crystal & system & theory & remark & result \\
\hline
homogeneous gas-phase protolytic reaction between SiH$_{2}$I$_{2}$ and CH$_{3}$C(O)OH producing SiH$_{2}$IOC(CH$_{3}$)(O) and HI & - & ωB97X-D3(BJ) & - & activation entropy ΔS‡ at 298 K and 1 bar for the singlet pathway from isolated reactants -180.9 J/(mol K); ΔE$_{ZPE}$ (singlet TS minus separated reactants) 4.6 kJ/mol \\
vapor-phase ligand metathesis of SiHCl$_{3}$ with Ga(CH$_{3}$)$_{3}$ giving SiCl$_{3}$CH$_{3}$ and GaH(CH$_{3}$)$_{2}$ & - & ωB97X-D3(BJ) & - & activation entropy ΔS‡ at 298 K and 1 bar for the singlet pathway from isolated reactants -186.1 J/(mol K); ΔE$_{ZPE}$ (singlet TS minus separated reactants) 8.5 kJ/mol \\
gas-phase reaction Ir(Me-amd)(CO)$_{2}$ + SiH$_{2}$Cl$_{2}$ → IrH(Me-amd)(SiHCl$_{2}$)(CO)$_{2}$ & Me-amd: N,N'-dimethylacetamidinate & ωB97X-D3(BJ) & - & activation entropy ΔS‡ at 298 K and 1 bar for the singlet pathway from isolated reactants -180.2 J/(mol K); ΔE$_{ZPE}$ (singlet TS minus separated reactants) 1.4 kJ/mol \\
gas-phase silylation Sc(acac)3 + SiH4 → Sc(SiH3)(acac)2 + Hacac & Hacac: acetylacetone (enol), acac: acetylacetonate & ωB97X-D3(BJ) & - & activation entropy ΔS‡ at 298 K and 1 bar for the singlet pathway from isolated reactants -156.7 J/(mol K); ΔE$_{ZPE}$ (singlet TS minus separated reactants) 7.6 kJ/mol \\
gas-phase abstraction Rh(MeCp)(chd) + O → Rh(cyclo[CH2CHCHCHCHCH])(MeCp) + OH & chd: 1,3-cyclohexadiene & ωB97X-D3(BJ) & - & entropy of activation at 298 K and 1 bar relative to the separated reactants on the triplet path -132.8 J/(mol K); change in zero-point energy on going from the free reactants to the triplet transition state -10.4 kJ/mol \\
homogeneous gas-phase protolytic reaction between GeClI$_{3}$ and HI producing GeI$_{4}$ and HCl & - & ωB97X-D3(BJ) & - & activation entropy ΔS‡ at 298 K and 1 bar for the singlet pathway from isolated reactants -146.2 J/(mol K); ΔE$_{ZPE}$ (singlet TS minus separated reactants) -1.6 kJ/mol \\
homogeneous gas-phase protolytic reaction between SiH$_{2}$Br$_{2}$ and H$_{2}$ producing SiH$_{3}$Br and HBr & - & ωB97X-D3(BJ) & - & activation entropy ΔS‡ at 298 K and 1 bar for the singlet pathway from isolated reactants -111.6 J/(mol K); ΔE$_{ZPE}$ (singlet TS minus separated reactants) 10.8 kJ/mol \\
gas-phase oxidative addition Cu(acac) + N2H4 → Cu(acac)(NH2)2 & acac: acetylacetonate & ωB97X-D3(BJ) & spin-contaminated & activation entropy ΔS‡ at 298 K and 1 bar for the singlet pathway from isolated reactants -156.3 J/(mol K); ΔE$_{ZPE}$ (singlet TS minus separated reactants) -5.6 kJ/mol \\
gas-phase abstraction MoH2(EtCp)2 + NH2 → MoH(EtCp)2 + NH3 & - & ωB97X-D3(BJ) & - & entropy of the doublet transition state relative to the separated reactants at 298 K and 1 bar -137.2 J/(mol K); zero-point energy correction to the activation enthalpy from separated reactants (doublet pathway) 5.6 kJ/mol \\
the gas-phase protolysis MoO2I2 + CH3CH(CH3)OH → MoO2(CH3CH(CH3)O)I + HI & - & ωB97X-D3(BJ) & - & activation entropy ΔS‡ at 298 K and 1 bar for the singlet pathway from isolated reactants -180.2 J/(mol K); ΔE$_{ZPE}$ (singlet TS minus separated reactants) -13.0 kJ/mol \\
homogeneous gas-phase protolytic reaction between SnCl$_{4}$ and CH$_{3}$CH$_{2}$OH producing Sn(CH$_{3}$CH$_{2}$O)Cl$_{3}$ and HCl & - & ωB97X-D3(BJ) & - & activation entropy ΔS‡ at 298 K and 1 bar for the singlet pathway from isolated reactants -161.0 J/(mol K); ΔE$_{ZPE}$ (singlet TS minus separated reactants) -8.5 kJ/mol \\
the gas-phase protolysis MoO2(acac)2 + HN(CH3)2 → MoO2(N(CH3)2)(acac) + Hacac & Hacac: acetylacetone (enol), acac: acetylacetonate & ωB97X-D3(BJ) & - & activation entropy ΔS‡ at 298 K and 1 bar for the singlet pathway from isolated reactants -186.7 J/(mol K); ΔE$_{ZPE}$ (singlet TS minus separated reactants) 0.2 kJ/mol \\
O-atom transfer IrCl(CO)$_{2}$(g) + N$_{2}$O(g) → IrOCl(CO)$_{2}$(g) + N$_{2}$(g) & - & ωB97X-D3(BJ) & - & entropy of activation at 298 K and 1 bar relative to the separated reactants on the triplet path -133.1 J/(mol K); change in zero-point energy on going from the free reactants to the triplet transition state -8.8 kJ/mol \\
the gas-phase protolysis Ti(CH3O)Br3 + CH3OH → Ti(CH3O)2Br2 + HBr & - & ωB97X-D3(BJ) & - & activation entropy ΔS‡ at 298 K and 1 bar for the singlet pathway from isolated reactants -158.9 J/(mol K); ΔE$_{ZPE}$ (singlet TS minus separated reactants) -11.1 kJ/mol \\
gas-phase reaction of Rh(hfac)(CO)$_{2}$ with HCl giving RhCl(CO)$_{2}$ and hexafluoroacetylacetone (enol form) & Hhfac: hexafluoroacetylacetone (enol), hfac: hexafluoroacetylacetonate & ωB97X-D3(BJ) & - & activation entropy ΔS‡ at 298 K and 1 bar for the singlet pathway from isolated reactants -130.3 J/(mol K); ΔE$_{ZPE}$ (singlet TS minus separated reactants) 0.9 kJ/mol \\
vapor-phase conversion of RhCl(CO) into RhH(SH)Cl(CO) via H$_{2}$S oxidative addition & - & ωB97X-D3(BJ) & - & entropy of activation at 298 K and 1 bar relative to the separated reactants on the triplet path -118.8 J/(mol K); change in zero-point energy on going from the free reactants to the triplet transition state -2.5 kJ/mol \\
gas-phase ligand exchange via proton transfer WBr5 + (CH3)3CNH2 → W((CH3)3CNH)Br4 + HBr & - & ωB97X-D3(BJ) & - & entropy of the doublet transition state relative to the separated reactants at 298 K and 1 bar -189.0 J/(mol K); zero-point energy correction to the activation enthalpy from separated reactants (doublet pathway) -11.2 kJ/mol \\
homogeneous gas-phase protolytic reaction between AlH(CH$_{3}$)Cl and HCl producing AlHCl$_{2}$ and CH$_{4}$ & - & ωB97X-D3(BJ) & - & activation entropy ΔS‡ at 298 K and 1 bar for the singlet pathway from isolated reactants -144.7 J/(mol K); ΔE$_{ZPE}$ (singlet TS minus separated reactants) 2.7 kJ/mol \\
homogeneous gas-phase protolytic reaction between MoO(OH)Cl$_{3}$ and H$_{2}$O producing MoO(OH)$_{2}$Cl$_{2}$ and HCl & - & ωB97X-D3(BJ) & - & activation entropy ΔS‡ at 298 K and 1 bar for the singlet pathway from isolated reactants -164.9 J/(mol K); ΔE$_{ZPE}$ (singlet TS minus separated reactants) -0.8 kJ/mol \\
vapor-phase ligand metathesis of ZnCl$_{2}$ with SiH(CH$_{3}$)$_{3}$ giving ZnHCl and SiCl(CH$_{3}$)$_{3}$ & - & ωB97X-D3(BJ) & - & activation entropy ΔS‡ at 298 K and 1 bar for the singlet pathway from isolated reactants -144.1 J/(mol K); ΔE$_{ZPE}$ (singlet TS minus separated reactants) 1.0 kJ/mol \\
gas-phase protolysis Rh(EtCp)(cod) + HCl → Rh(cod)Cl + EtCpH & EtCpH: 1-ethylcyclopentadiene, cod: 1,5-cyclooctadiene & ωB97X-D3(BJ) & - & activation entropy ΔS‡ at 298 K and 1 bar for the singlet pathway from isolated reactants -147.3 J/(mol K); ΔE$_{ZPE}$ (singlet TS minus separated reactants) 2.9 kJ/mol \\
gas-phase protolysis MoHCp2(OH) + H2O → MoCp2(OH)2 + H2 & - & ωB97X-D3(BJ) & - & activation entropy ΔS‡ at 298 K and 1 bar for the singlet pathway from isolated reactants -138.1 J/(mol K); ΔE$_{ZPE}$ (singlet TS minus separated reactants) -7.0 kJ/mol \\
protolysis of cyclopentadienyl(nitrosyl)nickel by HCl in the gas phase, giving NiCl(NO) and cyclopentadiene & - & ωB97X-D3(BJ) & spin-contaminated & activation entropy ΔS‡ at 298 K and 1 bar for the singlet pathway from isolated reactants -110.9 J/(mol K); ΔE$_{ZPE}$ (singlet TS minus separated reactants) -2.5 kJ/mol \\
gas-phase reaction Sb(N(CH$_{3}$)$_{2}$)3 + NH$_{2}$ → Sb(CH$_{3}$NCH$_{2}$)(N(CH$_{3}$)$_{2}$)2 + NH$_{3}$ & - & ωB97X-D3(BJ) & - & entropy of the doublet transition state relative to the separated reactants at 298 K and 1 bar -134.7 J/(mol K); zero-point energy correction to the activation enthalpy from separated reactants (doublet pathway) -0.5 kJ/mol \\